Al2As3In2N [Pmm2]
functional: revTPSS
density of states within about 0.2 eV of the Fermi energy: 0.028 states/eV per atom